First-principles data

| Compound | System | Method | Remark | Adsorption energy ΔE_ads of the unreacted species (more negative = more strongly bound) [eV] | Reaction energy at the most favourable site found (product relative to separated reactants) [eV] |
|---|---|---|---|---|---|
| Si2N2O (amorphous, surface groups per nm²: 1.7 NH2, 3.4 OH, 3.4 NH) | etch step (*NH)2(*O)Si(OH) + HF(g) → (*NH)(*O)SiF(OH) + *NH2 (HF breaking the Si-N back bond), at the Si that starts bonded to O at 1.62, O at 1.66, N at 1.70 and N at 1.73 Å, whose 1.73 Å bond breaks, 1.18 nm² cell | RPBE//r²SCAN+rVV10 | not checked against measurements; one patch of a glass that a learned potential made; one site of one small amorphous model; the surface is metastable, as it has a lower form | -0.42 | -0.60 |